Computed values

rhombohedral Al5GaN5P [#146] / HSE06 / median of the energy distribution of optical transitions: 8.522 eV / E_mix (ref. Al6N5P and Ga6N5P, both R3): -8.025 meV per atom
chalcopyrite ZnGeP2 [#122], Co_Zn, 1 in 8 / DSH / theoretical largest gap near EF: 1.696 eV / theoretical energy gap between occupied and unoccupied states: 1.696 eV / M_tot per cell: 3 μ_B / highest spin magnetic moment among all atomic sites: 2.662 μ_B; vs observed: undoped ZnGeP2 (chalcopyrite, I-42d): band gap = 2.2 eV (0 K, direct)
KLaTi2O6 [P4/mmm], neutral Li interstitial, 40-atom cell, from the pure elements / AM05 (remark: doubtful: it includes the strain energy of another functional's geometry) / ΔEf: 0.65 eV
CsCl-type VRu, Ge_V, 6.25% Ge / mBEEF (remark: doubtful: the cells may be in different spin or electronic states, so their differences needn't come from the stated change) / density of states within about 0.4 eV of the Fermi energy: 0.848 states/eV per atom
Sc2Cu2Sn [Cmmm] / r²SCAN / average volume per atom: 18.2 Å^3/atom
trigonal Ti3GaCN [#164], Ge_Ga, 1 in 8 / HSE06 / density of states within about 0.4 eV of the Fermi energy: 0.312 states/eV per atom
monoclinic Ta2NbWSi8 [#10], Nb_Ta^0 (site 2 of 2), 24-atom cell / PBEsol / density of states within about 0.4 eV of the Fermi energy: 0.267 states/eV per atom
TaNi4Cu [F-43m] / AM05 / density of states within about 0.4 eV of the Fermi energy: 0.715 states/eV per atom
PdZrMoSe6 [Cm] / LDA / density of states within about 0.4 eV of the Fermi energy: 0.310 states/eV per atom
hexagonal ScAgGe [#189] / PBEsol / average volume per atom: 17.9 Å^3/atom
Fe3Ni8 [C2/m], (001) surface, 8.6 Å film / HSE06 (remark: doubtful: it includes the strain energy of another functional's geometry) / surface energy per unit area: 2.24 J/m^2
rhombohedral CsAcS2 (11-20) surface [#160], 4.4 Å film / HSE06 / surface energy per unit area: 0.45 J/m^2
rhombohedral La8Ir3 [#148] / r²SCAN / density of states within about 0.4 eV of the Fermi energy: 1.021 states/eV per atom
monoclinic In2Ga3P2Sb3 (010) surface [#8], 6.4 Å film / HISS+SOC / theoretical band gap Eg: 0.96 eV
orthorhombic Sc3CAs (100) surface [#63], 5.3 Å film / PBEsol / surface energy per unit area: 1.86 J/m^2
Ag14SnGe [Amm2], neutral O interstitial, 32-atom cell, from the pure elements / PBEsol / ΔEf: -0.35 eV
Au2InSn, (100) film, about 8 Å thick ({11-20} on the underlying hexagonal axes), with Bi for the outermost In / rVV10 / workfunction: 4.54 eV
rhombohedral FeCo2Ni4 (11-20) surface [#160], 6.1 Å film / PBEsol / surface energy per unit area: 2.74 J/m^2
orthorhombic YGe3 (100) surface [#63], 8.0 Å film / PBEsol / surface energy per unit area: 1.27 J/m^2
rhombohedral Sc4Ag2CuAl [#166] / PBEsol / density of states within about 0.4 eV of the Fermi energy: 0.891 states/eV per atom
trigonal CdGeTeO6 [#149], v_O^0, 27-atom cell, from the pure elements / r²SCAN / ΔEf: 2.90 eV
half-Heusler TiPtGe [#216], Te_Ge, 25% Te / PBEsol+SOC (remark: doubtful: the moment doesn't fit the electron count, so bands are partly filled on this k-mesh) / M_tot per cell: 1.833 μ_B / highest spin magnetic moment among all atomic sites: 0.445 μ_B / largest absolute orbital contribution to an atom's magnetic moment: 0.029 μ_B
CsRb4F5 [C2/m], (100) surface, 17.4 Å film / HSE06 / electron affinity (EA): 1.05 eV
monoclinic Pb3SnSe2Te2 (010) surface [#8], 6.6 Å film / HSE06 / electron affinity (EA): 3.81 eV
HfSn3S6Se2 [P3m1], neutral Sn interstitial, 36-atom cell / rev-vdW-DF2 (remark: doubtful) / M_tot per cell: 0.456 μ_B / highest spin magnetic moment among all atomic sites: 0.025 μ_B
SrBiBS4 [P-1], neutral S-on-Bi antisite, 28-atom cell / r²SCAN+rVV10 / M_tot per cell: 1 μ_B / highest spin magnetic moment among all atomic sites: 0.243 μ_B
monoclinic Na2TeO3 [#14], Se_O (site 3 of 3), 1 in 24 / PBEsol / substitution energy E_sub: 2.99 eV
triclinic Zn2CuAl2Te6 [#1] / r²SCAN / average volume per atom: 29.6 Å^3/atom
monoclinic Ag4SiCO6 [#6] / PBEsol / average volume per atom: 12.4 Å^3/atom
tetragonal MnFe2Ni (100) surface [#139], 6.9 Å film / HSE06 (remark: doubtful) / workfunction: 4.20 eV
hexagonal LuAgSn [#189] / HSE12 / density of states within about 0.4 eV of the Fermi energy: 0.107 states/eV per atom
tetragonal CaRu4Ge6 (100) surface [#121], 9.7 Å film / r²SCAN / workfunction: 4.12 eV